crystal & space group & method & result \\
\hline
skutterudite LaRu4P12 & - & r2SCAN & volume 16 Å³ per atom \\
CsCl-type ScCu & - & r2SCAN & resistivity at 300 K 23 μΩ cm \\
Li2ScP2 & P-3m1 & r2SCAN & energy of formation -1.0 eV per atom \\
GaTeCl & Pnnm & perturbation theory for the dielectric response (r²SCAN) & electronic permittivity behind the polarons 5.59 \\
SrBiI & P4/nmm & PBE & density 6.43 g/cm³; energy above competing phases -1 meV/atom; cohesive energy 2.98 eV/atom; states at Fermi level 0.31 per eV per atom \\
Ca2MgCd3 & P63/mmc & a learned potential, harmonic, on a structure that the potential relaxed and DFT didn't & lowest optical phonon at Γ (negative if imaginary) by a learned potential 54 cm⁻¹; highest phonon at Γ without the LO shift by a learned potential 228 cm⁻¹; lowest phonon among the waves that double the cell (negative if imaginary) by a learned potential 35 cm⁻¹; most imaginary phonon (negative, or 0 if there is none) by a learned potential 0 cm⁻¹; top of the phonon spectrum by a learned potential 228 cm⁻¹; mean phonon frequency by a learned potential 117 cm⁻¹ \\
TlSbO3 & P-31c & HSE06 & calculated band gap 3.5 eV \\
BaAl2Si2 & I4/mmm & PBEsol & calculated band gap 0.0 eV \\